Simulation summary

Formula & Space group & Case & Functional & Remark & Substitution energy [eV] \\
\hline
Na$_{4}$HgP$_{2}$ & R$\bar{3}$m & Ge$_{P}$, 1 of 8 replaced & AM05 & doubtful: it includes the strain energy of another functional's geometry & 1.50 \\
Cs4CdAsP & R3m & Li substituting for Cd, 1 in 4 & DFT-PBEsol & - & 0.73 \\
B20 RhSi & - & Sb$_{Si}$, 1 of 16 replaced & DFT-PBE & doubtful & 1.92 \\
quartz (SiO$_{2}$) & P3$_{1}$21 & H$_{O}$, 1 of 18 replaced & SevenNet-l3i5 (machine-learned potential) & - & 5.92 \\
Sn$_{4}$As$_{3}$ & R$\bar{3}$m & In$_{Sn}$ (3-fold site), 1 of 16 replaced & PET-OMat-S (machine-learned potential) & - & 0.11 \\
ordered GaTe0.25Se0.25S0.5 & P3m1, trigonal & bromine dopant on a tellurium site (BrTe), 1 of 4 replaced & PBE+D3(BJ) & - & -0.16 \\
ZnSiAs$_{2}$ & R3m & Sb$_{Zn}$, 1 of 7 replaced & DFT-PBE & - & 1.77 \\
Co$_{3}$Pd & Pmm2 & Ni$_{Pd}$, 1 of 8 replaced & DFT (LDA) & - & -0.30 \\
hexagonal ReB$_{2}$ & P6$_{3}$/mmc & Se$_{B}$, 1 of 16 replaced & SevenNet-0 (machine-learned potential) & - & 3.84 \\
Zn$_{6}$S$_{2}$Se$_{3}$Te & Pm & P$_{Se}$ (site 3 of 3), 1 of 6 replaced & MACE-MPA-0+D3(BJ) (machine-learned potential) & - & 1.21 \\
AlPS4 & P222 & F substituting for S (site 2 of 2), 1 in 16 & SevenNet-l3i5+D3(BJ) (machine-learned potential) & - & -2.21 \\
rock-salt SnAs & Fm-3m & P substituting for As, 1 in 16 & DFT-r2SCAN & doubtful: it includes the strain energy of another functional's geometry & 0.17 \\
TiSiO4 & Cmmm & N substituting for O (next to 1 Si and 2 Ti), 1 in 16 & MACE-MPA-0 (machine-learned potential) & - & 4.45 \\
CaInAl2As & P3m1 & Pb substituting for Al (4-fold site), 1 in 12 & DFT (LDA) & doubtful: it includes the strain energy of another functional's geometry & 0.59 \\
PbNbO$_{3}$ & Pm$\bar{3}$m & Ga$_{Pb}$, 1 of 8 replaced & DFT-r2SCAN & doubtful & -0.46 \\
ZrNbC$_{2}$ & R$\bar{3}$m & Ti$_{Nb}$, 1 of 7 replaced & MACE-MPA-0 (machine-learned potential) & - & -0.45 \\
Ga$_{2}$SeS & P$\bar{6}$m2 & Sb$_{Se}$, 1 of 8 replaced & optB88-vdW & doubtful: it includes the strain energy of another functional's geometry & 2.17 \\
SnPtSe$_{4}$ & Imma & Fe$_{Pt}$, 1 of 4 replaced & DFT-PBE & doubtful & 0.94 \\
Hf2GeSiTe2 & P-4m2 & Ta substituting for Hf, 1 in 8 & DFT-PBE & doubtful: it includes the strain energy of another functional's geometry & 1.11 \\
Ni$_{4}$GeSi$_{3}$ & Pm & As$_{Si}$ (site 1 of 3), 1 of 12 replaced & DFT-PBE & - & 0.59 \\
NbMoCo$_{6}$ & P$\bar{6}$m2 & Au$_{Co}$ (site 2 of 2), 1 of 18 replaced & SevenNet-0 (machine-learned potential) & - & 1.09 \\
NbO & Pm-3m & Ta substituting for Nb, 1 in 12 & DFT-r2SCAN & - & 0.14 \\
AgAlSSe & R3m & Sb$_{Se}$, at a (0001) biaxial strain of +3% (ordered structure's axes), site fraction 1/7 & r2SCAN+D3(BJ)-ATM & - & 1.17 \\
BaSrTi$_{2}$O$_{6}$ & P4mm & Hf$_{Ti}$ (6-fold site), 1 of 6 replaced & AM05 & doubtful: it includes the strain energy of another functional's geometry & -0.84 \\
Li4CaCdGe2 & R-3m & Sc substituting for Ca, 1 in 4 & MACE-MPA-0 (machine-learned potential) & - & 0.19 \\
B$_{2}$AsSb & R3m & Sn$_{Sb}$, 1 of 7 replaced & PET-OMat-S+D3(BJ) (machine-learned potential) & - & 0.51 \\
WGe2 & I4/mmm & Al substituting for Ge, 1 in 18 & DFT-PBE & - & -0.65 \\
GaSn & I$\bar{4}$m2 & Zn$_{Sn}$, 1 of 16 replaced & DFT-PBE & - & 0.37 \\
TaNb3P4 & C2 & Pb substituting for P (site 3 of 3), 1 in 16 & MACE-MPA-0 (machine-learned potential) & - & 4.19 \\
rock-salt TiN & Fm-3m & Pb substituting for Ti, 1 in 16 & LAK & doubtful: it includes the strain energy of another functional's geometry & 9.04 \\
SnMoS$_{4}$ & P$\bar{6}$m2 & Ta$_{Mo}$, 1 of 4 replaced & PBE+D3(BJ) & - & -1.14 \\
YNbB$_{4}$ & Pmmm & Hf$_{Nb}$, 1 of 4 replaced & MACE-MPA-0 (machine-learned potential) & - & -0.71 \\